{"formula": "V on W's site in amorphous W36Si14N50", "case": "mean over sites", "xc": "RPBE on r2SCAN geometries", "remark": "not checked against measurements; a learned potential made the glass; sites were chosen for an easy hop of the host's atom", "Em into a neighbouring V_W [eV]": 0.81}